Simulation summary

Compound & System & Theory & Remark & Highest occupied molecular orbital (HOMO) energy with respect to the vacuum on the atom's side of the sheet [eV] & E_LUMO vs. vacuum level on the side with the atom [eV] \\
\hline
single Pt atom on free-standing monolayer 1H-MoS₂ with a V_MoS3 vacancy complex (one Mo and three neighbouring S, cut from the upper face) & adsorbed from above, 77-atom sheet supercell & HSE06+rVV10 on r2SCAN+rVV10 geometries & - & -6.09 & -4.97 \\
single Al atom on unsupported 1H-phase WS₂ monolayer with one substitutional O at an upper-face S site & adsorbed from above, 81-atom sheet supercell & r2SCAN+rVV10 & the spin state depends on the k-mesh & -4.02 & -3.94 \\
one bismuth atom on an unsupported, defect-free monolayer of 1H-WS₂ & adsorption minimum, periodically repeated 81-atom sheet & HSE06+rVV10 on r2SCAN+rVV10 geometries & - & -5.50 & -3.79 \\
single Cr atom on free-standing monolayer 1H-WSe₂ with a V_WSe3 vacancy complex (one W and three neighbouring Se, cut from the upper face) & adsorbed from above, 77-atom sheet supercell & r2SCAN+rVV10 & - & -5.28 & -4.88 \\
one cesium atom on an unsupported, defect-free monolayer of 1H-WS₂ & adsorption minimum, periodically repeated 81-atom sheet & HSE06+rVV10 on r2SCAN+rVV10 geometries & the spin state depends on the k-mesh & -2.78 & -2.54 \\
Pb single atom on defective free-standing 1H-MoS₂ monolayer with a seven-atom vacancy (1 Mo + its 6 S neighbours) & adsorption minimum, periodically repeated 74-atom sheet & HSE06+rVV10 on r2SCAN+rVV10 geometries & - & -6.19 & -5.20 \\
Mo adatom on a free-standing 1H-WS₂ monolayer with two neighbouring V_S2 column vacancies, top and bottom S missing in each & adsorption minimum, periodically repeated 77-atom sheet & HSE06+rVV10 on r2SCAN+rVV10 geometries & - & -5.48 & -4.40 \\
Sc/1T-PtSe₂ monolayer with one upper-face Se monovacancy (one Sc atom, no substrate) & adsorbed from above, 47-atom sheet supercell & HSE06+rVV10 on r2SCAN+rVV10 geometries & - & -5.44 & -5.09 \\
isolated Cr atom on substrate-free 1T-HfS₂ single layer with a cross-layer S vacancy pair on nearest-neighbour top and bottom sites & adsorption minimum, periodically repeated 46-atom sheet & r2SCAN+rVV10 & - & -4.85 & -4.74 \\
isolated Cs atom on defective free-standing ML 1H-MoSe₂ (one V_Se, upper Se sublayer) & adsorbed from above, 80-atom sheet supercell & r2SCAN+rVV10 & - & -4.22 & -3.58 \\
one Nb atom on free-standing pristine monolayer 1H-MoTe2 & where it lands, in a periodic sheet of 63 atoms & r2SCAN+rVV10 & - & -4.08 & -3.59 \\
one Ru atom on free-standing pristine monolayer h-BN, at 2% biaxial tension & adsorption minimum, periodically repeated 72-atom sheet & HSE06+rVV10 on r2SCAN+rVV10 geometries & - & -4.87 & -2.48 \\
one Na atom on free-standing pristine monolayer 1T-SnS2 & where it lands, in a periodic sheet of 48 atoms & HSE06+rVV10 on r2SCAN+rVV10 geometries & the spin state depends on the k-mesh & -4.49 & -4.21 \\
Ir single atom + V_Se(top) + V_Se(bottom), same column, in free-standing 1H-MoSe₂ monolayer & adsorption minimum, periodically repeated 79-atom sheet & HSE06+rVV10 on r2SCAN+rVV10 geometries & - & -5.45 & -4.19 \\
isolated tin atom on a free-standing hexagonal BN monolayer with a quadruple vacancy, formed by removing one N atom and the three atoms bonded to it & adsorption minimum, periodically repeated 68-atom sheet & r2SCAN+rVV10 & - & -5.98 & -5.12 \\
Y adatom on pristine freestanding monolayer h-BN & adsorption minimum, periodically repeated 72-atom sheet & r2SCAN+rVV10 & - & -3.21 & -2.05 \\
single Cd atom on free-standing monolayer 1H-MoSe₂ with a single Mo vacancy & adsorption minimum, periodically repeated 80-atom sheet & HSE06+rVV10 on r2SCAN+rVV10 geometries & - & -5.65 & -4.92 \\
W on free-standing pristine 1L 1H-WSe₂ under +2% biaxial strain (tensile) & adsorption minimum, periodically repeated 81-atom sheet & HSE06+rVV10 on r2SCAN+rVV10 geometries & - & -4.71 & -4.01 \\
Fe single atom + V_Se(top) + V_Se(bottom), same column, in free-standing 1H-WSe₂ monolayer & adsorption minimum, periodically repeated 79-atom sheet & HSE06+rVV10 on r2SCAN+rVV10 geometries & - & -4.64 & -3.86 \\
Na adatom on a free-standing 1H-WS₂ monolayer with two neighbouring V_S2 column vacancies, top and bottom S missing in each & adsorption minimum, periodically repeated 77-atom sheet & HSE06+rVV10 on r2SCAN+rVV10 geometries & - & -5.13 & -4.20 \\
one Na atom on free-standing monolayer 1H-MoS2 with a vacancy of one Mo and three of its S neighbours (cut from the upper face) & where it lands from above, in a periodic sheet of 77 atoms & r2SCAN+rVV10 & - & -5.07 & -4.62 \\
one Y atom on free-standing pristine monolayer 1H-MoS2 & where it lands, in a periodic sheet of 81 atoms & HSE06+rVV10 on r2SCAN+rVV10 geometries & - & -4.15 & -3.49 \\
one Fe atom on free-standing monolayer 1T-ZrS2 with two S vacancies, one in each face and as close as they can be & where it lands, in a periodic sheet of 46 atoms & HSE06+rVV10 on r2SCAN+rVV10 geometries & the spin state depends on the k-mesh & -5.26 & -4.93 \\
Nb single atom + V_Se(top) + V_Se(bottom), same column, in free-standing 1H-MoSe₂ monolayer & adsorption minimum, periodically repeated 79-atom sheet & r2SCAN+rVV10 & - & -4.82 & -4.24 \\